When the reaction Cl* + H* → HCl(g) (recombinative desorption) at two top atoms that surface each other across a trough (Si-Cl and Ge-H) on otherwise H-covered Si(110) (1.25 nm² cell) is calculated with r2SCAN+rVV10, the R(Cl-H) in the transition-state geometry, new bond is 1.35 Å, the d(Ge–H) at the TS (bond cleaved) is 2.19 Å, the d(Si–Cl) at the TS (bond cleaved) is 3.22 Å and the lower bound on ν$_{imag}$ at the transition state is 163 cm-1.

We ran r2SCAN+rVV10 on the reaction Cl* + H* → HCl(g) (recombinative desorption) at neighbouring atoms of two dimers in one row (Si-Cl and Si-H) on otherwise H-terminated Si(001)-2×1 with −3.0% in-plane strain (2.22 nm² cell) (remark: the saddle may be that of another motion) and found that its R(Cl-H) in the transition-state geometry, new bond is 1.29 Å, its d(Si–H) at the TS (bond cleaved) is 4.04 Å, its d(Si–Cl) at the TS (bond cleaved) is 2.71 Å and its lower bound on ν$_{imag}$ at the transition state is 161 cm-1.

When the reaction Cl* + H* → HCl(g) (recombinative desorption) with one atom from each of two neighbouring top atoms that aren't dimerised (GeH-Cl and GeH-H) on otherwise H-terminated Ge(001)-2×1 with −3.0% in-plane strain (2.41 nm² cell) is calculated with r2SCAN+rVV10, the R(Cl-H) in the transition-state geometry, new bond is 1.47 Å, the d(Ge–H) at the TS (bond cleaved) is 1.92 Å, the d(Ge–Cl) at the TS (bond cleaved) is 2.85 Å and the lower bound on ν$_{imag}$ at the transition state is 468 cm-1.

We ran r2SCAN+rVV10 on the reaction SiH2Cl* + H* → SiH2* + HCl(g) (elimination from an adsorbed fragment; the group's Cl leaves with the other site's H, and its Si atom bonds to that site) at an atom of a step's edge and a top atom bonded to it (C-SiH2Cl and Si-H) on 4H-SiC(0001) with bilayer-height steps and H termination away from the reaction site (2.62 nm² cell) and found that its R(Cl-H) in the transition-state geometry, new bond is 1.65 Å, its R(Si-Si) in the transition-state geometry, new bond is 2.35 Å, its d(Si–Cl) at the TS (bond cleaved) is 2.86 Å, its d(Si–H) at the TS (bond cleaved) is 1.95 Å and its lower bound on ν$_{imag}$ at the transition state is 769 cm-1.